Calculated properties

Formula  Space group  Case  Method  Remark  Result
BaSrW<sub>2</sub>O<sub>8</sub>  I-4, #82  (001) in-plane biaxial strain of +1.5%  HSE06  -  theoretical E<sub>g</sub> (direct) 5.913 eV
HfZr3WC5  R3m  -  PET-OMAD-S (machine-learned potential)  without LO-TO splitting  highest Γ-point phonon frequency 692 cm^-1